First-principles data

We ran r2SCAN molecular dynamics on the recoil ejection of TiO3 from the surface of TiN(100) with 2 O substituted for each N at 2.8 per nm², from the bare surface (TiO<sub>3</sub> (bridging ligands included) given a 19.26 eV kick normal to and out of the surface, 3 Ti-N and 8 O-Ti bonds to the surface, Ti lying 1.64 Å below the top atom, 0.71 nm² lateral cell, 0 K, one MD run) and found that its peak force opposing TiO<sub>3</sub> ejection is 8.24 eV/Å, its Δz(TiO<sub>3</sub>) at peak force is 1.19 Å, its θ of ejected TiO<sub>3</sub> (from the normal, on clearing the surface) is 0 deg, its parallel kinetic energy E<sub>∥</sub> of TiO<sub>3</sub> on clearing the surface is 0.00 eV, its rotation-vibration kinetic energy of the TiO<sub>3</sub> fragment as it breaks free of the surface is 0.18 eV and its kinetic energy of the substrate when the TiO<sub>3</sub> group clears the surface is 2.34 eV.